Computed values

monoclinic IrWO6 in P21/c by r2SCAN meta-GGA -> crystallographic density Dx 7.66 g/cm^3, E_compound − E_competing phases 113 meV per atom, E_coh 5.42 eV per atom, total density of states (TDOS) at EF 0.15 per eV per atom
chalcopyrite CdGeAs2 by HSEsol -> ΔEf -0.14 eV per atom [experimental value: formation enthalpy = -64.8 kJ/mol]
triclinic TiBeCd7Si7As12P4 in P1 by B3LYP -> calculated E_gap 1.98 eV
orthorhombic Cs2Sr2TiTa2O10 in Fmm2 by r2SCAN, for its lowest face -> surface energy 0.07 J m⁻², surface IP 2.75 eV
cubic ZrCu2Cd in Fm-3m by r2SCAN meta-GGA -> shear modulus 58 GPa, Young's modulus E 151 GPa
tetragonal Y2Mo2O7 in I41/a by r2SCAN+U -> shear modulus 92 GPa, Young's modulus E 239 GPa
monoclinic Si15O8N14 in Pc by r2SCAN meta-GGA -> magnetic moment 0.00 μB/atom
LiGdMg14Se16 in I4/mmm by HSEsol (remark: the magnetic order is undecided) -> highest magnetic moment on any atom 6.99 Bohr magnetons, Js 0.12 T, energy of the lowest non-ferromagnetic order relative to the ferromagnetic state 0.0 meV per magnetic atom
cubic Au7Al16As in Fm-3m by r2SCAN meta-GGA -> bulk modulus B 113 GPa
BaSrMgP2 in Cmc21 by LAK -> volume 29.1 Å³/atom
monoclinic Hg2CdZnSeS3 in Cm by r2SCAN meta-GGA -> crystallographic density Dx 6.29 g/cm^3, E_compound − E_competing phases 38 meV per atom, E_coh 2.39 eV per atom
monoclinic SnGeP4N8 in Pc by r2SCAN+rVV10 -> shear modulus 76 GPa, Young's modulus E 183 GPa
2H-SnS2 in P-3m1 by r2SCAN+rVV10 -> magnetic moment 0.00 μB/atom
tetragonal ScPt6Zn in P4/mmm, (112) surface plane by r2SCAN meta-GGA -> adsorption energy of intact H2O (r²SCAN) -1.02 eV
tetragonal AcGe2 in I41/amd by r2SCAN meta-GGA -> ΔEf -0.71 eV per atom
monoclinic Li2Ca5(CO3)6·2H2O in Pc by HSE06+D3 -> magnetic moment 0.00 μB/atom